DFT results

| Formula | Case | Theory | Remark | Reaction energy (each species adsorbed separately) [eV] |
|---|---|---|---|---|
| the reaction C2H6* → 2 CH3* on Mo(110) | - | RPBE//rev-vdW-DF2 | not checked against measurements | -0.38 |
| reaction Ru(hfac)2* + H* → Ru(hfac)* + Hhfac* on Ru(0001) | Hhfac: hexafluoroacetylacetone (enol), hfac: hexafluoroacetylacetonate | r2SCAN+rVV10//rev-vdW-DF2 | this method puts whole depositions too far uphill | 0.96 |